First-principles data

crystal; space group; system; functional; remark; result
C; Fd-3m; In on C's site, charge 0, spin 1/2, about C3v symmetry, nucleus: C with 3 C at 1.49 Å and 1 In at 1.95 Å, with the most spin; DD-PBE0 on HSE06 geometries; -; "isotropic HFCC for ¹³C 53.0 MHz; anisotropic ¹³C HFC A_aniso (A∥ = A_iso + 2A_aniso) 51.1 MHz; local spin population from Voronoi analysis 0.413 electrons"
alpha-alumina; R-3c; C–Si complex (C_O–Si_Al), charge +1, spin 1, about C1 symmetry, nucleus: C with 1 Si at 1.83 Å and 3 Al at 2.00 to 2.18 Å, part of the defect and with the most spin; DD-PBE0 on HSE06 geometries; -; "isotropic HFCC for ¹³C 32.8 MHz; anisotropic ¹³C HFC A_aniso (A∥ = A_iso + 2A_aniso) -35.4 MHz; local spin population from Voronoi analysis 1.456 electrons"
4H-silicon carbide; -; C–Ga complex (C_Si–Ga_Si), 4H polytype, charge 0, spin 1/2, on the hexagonal site of Si and the quasi-cubic site of Si, about Cs symmetry, nucleus: C with 4 Si at 1.88 to 1.89 Å, 2.97 Å from the atom with the most spin, mean of 2 alike; r2SCAN on HSE06 geometries; in a test radical the isotropic part was over 25% off the all-electron value; "isotropic HFCC for ¹³C 11.5 MHz; anisotropic ¹³C HFC A_aniso (A∥ = A_iso + 2A_aniso) 6.50 MHz"
monoclinic gallium oxide; -; C–Cl complex (C_O–Cl_O), charge 0, spin 1/2, on the O site with 3 Ga at a mean 1.91 Å and the O site with 4 Ga at a mean 2.01 Å, about Cs symmetry, nucleus: C with 4 Ga at 1.91 to 2.19 Å, part of the defect and with the most spin; HSE06; this charge is never the stable one; "isotropic HFCC for ¹³C 44.1 MHz; anisotropic ¹³C HFC A_aniso (A∥ = A_iso + 2A_aniso) 58.7 MHz; local spin population from Voronoi analysis 0.668 electrons; atomic s spin population ρs (PAW sphere) 0.018 electrons; Np↑ − Np↓ in the atom's PAW sphere 0.334 electrons"
c-boron nitride; -; C–C complex (C_B–C_B), charge -1, spin 1/2, about C1 symmetry, nucleus: C with 1 C at 1.45 Å and 3 N at 1.47 to 1.49 Å, part of the defect, 1.45 Å from the atom with the most spin; DD-PBE0 on HSE06 geometries; this charge is never the stable one; "isotropic HFCC for ¹³C -19.6 MHz; anisotropic ¹³C HFC A_aniso (A∥ = A_iso + 2A_aniso) -2.96 MHz; local spin population from Voronoi analysis 0.005 electrons"